Computed values

lanthanum iron nitride (LaFeN₂) (P3₁21) / DFT (r2SCAN) / volumetric mass density: 6.26 g/cm3 / E_coh: 5.56 eV/atom
praseodymium zinc manganese nitride (PrZn₃MnN₄) (P2₁/m) / DFT (r2SCAN) / volumetric mass density: 6.62 g/cm3 / formation energy with respect to competing phases: 28 meV atom⁻¹ / D(EF): 0.08 per eV per atom